Calculated properties

At the PBEsol level, TiVSi₂ (space group Immm) shows a density of electronic states g(E) within roughly 0.2 eV on either side of the Fermi level of 0.636 states/eV per atom and an average v_F of 4.111 10⁵ m/s.
At the WC level, an ordered PdGe₀.₅Si₀.₅(100) slab (space group Pmn2₁) (3.5 Å thick) shows a density of electronic states g(E) within roughly 0.2 eV on either side of the Fermi level of 0.423 states/eV per atom.
At the vdW-DF-cx level, a hexagonal tantalum disilicide(0001) slab (11.0 Å thick) shows a density of electronic states g(E) within roughly 0.2 eV on either side of the Fermi level of 0.733 states/eV per atom.
At the PBE level, the (100) surface of Cu2NiSn (space group Ama2) (8.6 Å film) shows a density of electronic states g(E) within roughly 0.2 eV on either side of the Fermi level of 0.507 states/eV per atom.
At the PBE level, a rock-salt zirconium nitride(001) slab (space group Fm-3m) (9.1 Å thick) shows a density of electronic states g(E) within roughly 0.2 eV on either side of the Fermi level of 0.443 states/eV per atom.
At the PBEsol+D3(BJ) level, the (100) surface of GaAl3 (space group P21/m) (19.9 Å film) shows a density of electronic states g(E) within roughly 0.2 eV on either side of the Fermi level of 0.398 states/eV per atom.
At the r²SCAN level, the (100) surface of TaMoN (space group P4/nmm) (4.6 Å film) shows a density of electronic states g(E) within roughly 0.2 eV on either side of the Fermi level of 0.623 states/eV per atom.
According to PBE, a TaW₂(010) slab (space group Fmmm) (6.9 Å thick) has a density of electronic states g(E) within roughly 0.2 eV on either side of the Fermi level of 0.928 states/eV per atom.
At the PBE level, a Heusler FeCo₂Ge(110) slab (space group Fm-3m) (8.1 Å thick) (remark: doubtful) shows a density of electronic states g(E) within roughly 0.2 eV on either side of the Fermi level of 0.536 states/eV per atom.
According to PBE, a KMnP(100) slab (space group P4/nmm) (3.8 Å thick) (remark: not the ground state) has a density of electronic states g(E) within roughly 0.2 eV on either side of the Fermi level of 0.561 states/eV per atom, a spin polarisation near the Fermi level of -25.08 % and a largest local magnetic moment (spin contribution) of 2.924 Bohr magnetons.
According to r²SCAN, the (10-10) surface of YAuSn (space group P63mc) (12.2 Å film) has a density of electronic states g(E) within roughly 0.2 eV on either side of the Fermi level of 0.420 states/eV per atom.
At the rVV10 level, alpha-tin monoxide shows a density of electronic states g(E) within roughly 0.2 eV on either side of the Fermi level of 0.034 states/eV per atom.
According to LDA, B11 ZrAg has a density of electronic states g(E) within roughly 0.2 eV on either side of the Fermi level of 0.564 states/eV per atom and an average v_F of 4.791 10⁵ m/s.
According to PBE, PdNi (space group R-3m) has a density of electronic states g(E) within roughly 0.2 eV on either side of the Fermi level of 1.639 states/eV per atom, an average v_F of 2.797 10⁵ m/s, a spin polarisation near the Fermi level of -79.24 % and a largest local magnetic moment (spin contribution) of 0.873 Bohr magnetons.
According to LDA, a sheet of Fe6SSe5 (space group Pm) (2 layers) (remark: doubtful) has a density of electronic states g(E) within roughly 0.2 eV on either side of the Fermi level of 0.703 states/eV per atom.
At the rSCAN level, the (110) surface of TiGeSi (space group F222) (8.4 Å film) shows a density of electronic states g(E) within roughly 0.2 eV on either side of the Fermi level of 0.508 states/eV per atom.
At the SCAN level, a (100) thin film of HfWNi₄ (t_film ≈ 8 Å, surface ∥ parent {001}_tet, Pt replacing the outermost Ni) shows a density of electronic states g(E) within roughly 0.2 eV on either side of the Fermi level of 0.750 states/eV per atom.
According to PBEsol, an α-cobalt(0001) slab (space group P6₃/mmc) (15.8 Å thick) has a density of electronic states g(E) within roughly 0.2 eV on either side of the Fermi level of 0.866 states/eV per atom, a spin polarisation near the Fermi level of -64.11 % and a largest local magnetic moment (spin contribution) of 1.688 Bohr magnetons.
At the r²SCAN level, MoWN2 (space group P-6m2) shows a density of electronic states g(E) within roughly 0.2 eV on either side of the Fermi level of 0.518 states/eV per atom and an average v_F of 6.345 10⁵ m/s.
According to LDA, the (110) surface of CoNiSi2 (space group Pmm2) (4.4 Å film) has a density of electronic states g(E) within roughly 0.2 eV on either side of the Fermi level of 0.804 states/eV per atom.
According to PBEsol, a Ta₂NbSi₆(001) slab (space group C222) (6.6 Å thick) has a density of electronic states g(E) within roughly 0.2 eV on either side of the Fermi level of 0.838 states/eV per atom.
At the PBEsol level, Zr3CN2 (space group P-3m1) shows a density of electronic states g(E) within roughly 0.2 eV on either side of the Fermi level of 0.302 states/eV per atom.
According to revPBE, the (100) surface of TiNiSi2 (space group Pmn21) (7.6 Å film) has a density of electronic states g(E) within roughly 0.2 eV on either side of the Fermi level of 0.459 states/eV per atom.
At the PBEsol level, a (111) slab of Ag (silver) (4.8 Å thick) (remark: doubtful) shows a density of electronic states g(E) within roughly 0.2 eV on either side of the Fermi level of 0.304 states/eV per atom.
At the PBE level, the (001) surface of α-Sr2CrO4 (space group I4/mmm) (12.7 Å film) shows a density of electronic states g(E) within roughly 0.2 eV on either side of the Fermi level of 0.428 states/eV per atom, a spin polarisation near the Fermi level of 99.02 % and a largest local magnetic moment (spin contribution) of 1.837 Bohr magnetons.
According to LDA (VWN), the (001) surface of rock-salt InN (space group Fm-3m) (9.3 Å film) has a density of electronic states g(E) within roughly 0.2 eV on either side of the Fermi level of 0.182 states/eV per atom.
At the r²SCAN level, a PtSeTe(11-20) slab (space group P3m1) (11.8 Å thick) shows a density of electronic states g(E) within roughly 0.2 eV on either side of the Fermi level of 0.364 states/eV per atom.
According to PBEsol, a (110) film of MnCoAl2 (about 8 Å thick, with Ga for the outermost Al) has a density of electronic states g(E) within roughly 0.2 eV on either side of the Fermi level of 0.809 states/eV per atom, a spin polarisation near the Fermi level of -10.67 % and a largest local magnetic moment (spin contribution) of 2.917 Bohr magnetons.
According to LDA, a (001) thin film of RhCo (~8 Å slab cut parallel to {10-11} of the hexagonal parent structure, with Ru occupying the outermost Co sites) has a density of electronic states g(E) within roughly 0.2 eV on either side of the Fermi level of 1.564 states/eV per atom, a spin polarisation near the Fermi level of -0.34 % and a largest local magnetic moment (spin contribution) of 1.070 Bohr magnetons.
According to r²SCAN, a Hf₅C₂N₃(100) slab (space group R-3m) (11.2 Å thick) has a density of electronic states g(E) within roughly 0.2 eV on either side of the Fermi level of 0.293 states/eV per atom.
According to LDA, the (110) surface of NiCoAl (space group F-43m) (3.9 Å film) has a density of electronic states g(E) within roughly 0.2 eV on either side of the Fermi level of 1.316 states/eV per atom, a spin polarisation near the Fermi level of -62.77 % and a largest local magnetic moment (spin contribution) of 1.402 Bohr magnetons.
At the PBEsol level, an YCu₂Ge₂(100) slab (space group I4/mmm) (8.0 Å thick) shows a density of electronic states g(E) within roughly 0.2 eV on either side of the Fermi level of 0.496 states/eV per atom.